Tl3Cd2SnF9 (P-3m1, trigonal)
functional: r²SCAN
shortest Cd–F bond length: 2.19 Å
shortest Sn–F bond length: 2.34 Å
shortest Tl–F bond length: 2.90 Å

Zr5FePt2 (Pbam, orthorhombic)
functional: r²SCAN
shortest Zr–Fe bond length: 2.30 Å
shortest Zr–Pt bond length: 2.74 Å

Sc3CBi (Cmmm, orthorhombic)
functional: r²SCAN
shortest Sc–C bond length: 2.25 Å
shortest Sc–Bi bond length: 3.17 Å

Ba2RhTaO6 (P63/mmc, hexagonal)
functional: r²SCAN
shortest Ta–O bond length: 1.94 Å
shortest Rh–O bond length: 2.03 Å
shortest Ba–O bond length: 2.78 Å